Simulation summary

Formula, Symmetry, Method, Result
Ti2WGa2, P4/mbm, PBEsol, density of states within about 0.2 eV of the Fermi level 0.619 states/eV per atom
ZrTe, Fm-3m, SCAN, density of states within about 0.2 eV of the Fermi level 0.995 states/eV per atom; mean Fermi velocity 6.027 10⁵ m/s; energy relative to the P-6m2 structure 461.3 meV/atom
TaMo2Si2C5, P3m1, LDA, density of states within about 0.2 eV of the Fermi level 0.460 states/eV per atom
WCo3, P4/mmm, MGGAC, density of states within about 0.2 eV of the Fermi level 0.680 states/eV per atom; spin polarisation near the Fermi level -27.69 %; largest spin moment on one atom 1.910 μB